Calculated properties

[DFT-PBEsol] MoTc2Si (space group P4/mmm), (311) surface: E_vac − E_F = 4.40 eV
[DFT-r2SCAN] VPd3 (space group P63/mmc), (0001) surface: E_vac − E_F = 4.83 eV
[DFT-r2SCAN] (1 0 1) BaLaAg2O4 surface (space group P4/mmm, No. 123): E_vac − E_F = 3.05 eV
[DFT-r2SCAN] (10-11) TiBeB surface (space group P63/mmc, No. 194): E_vac − E_F = 3.56 eV
[DFT-r2SCAN] (1 0 0) Ti2Fe7Al2Si surface (space group Immm, No. 71): E_vac − E_F = 4.51 eV
[DFT-r2SCAN] (0 2 1) Lu3S4 surface (space group Cmmm, No. 65): E_vac − E_F = 3.12 eV
[DFT-r2SCAN] (3 1 0) Hf2Ni2Sn surface (space group P42/mnm, No. 136), no spin: E_vac − E_F = 4.22 eV
[r²SCAN+rVV10] (0001) CsAu4 surface (space group P-6m2, No. 187): E_vac − E_F = 1.59 eV
[DFT-r2SCAN] (11-20) CoAl3 surface (space group P63/mmc, No. 194), no spin: E_vac − E_F = 4.56 eV
[DFT-r2SCAN] (2 1 1) Sc3Rh4In surface (space group Im-3m, No. 229): E_vac − E_F = 3.85 eV
[DFT-r2SCAN] MnFeSi2 (space group Fm-3m), (110) surface: E_vac − E_F = 4.60 eV
[r²SCAN+rVV10] (11-20) WC-type tantalum monoarsenide surface: E_vac − E_F = 4.37 eV
[r²SCAN+rVV10] (11-20) Po2Te3 surface (space group R-3m, No. 166): E_vac − E_F = 4.55 eV
[DFT-r2SCAN] LiPd2Sn (space group Fm-3m), (111) surface: E_vac − E_F = 3.16 eV
[DFT-r2SCAN] (0 1 0) Sc4ZrAu5 surface (space group C2/m, No. 12): E_vac − E_F = 3.71 eV
[DFT-r2SCAN] (0 2 1) Re2RhB surface (space group Cmcm, No. 63): E_vac − E_F = 5.00 eV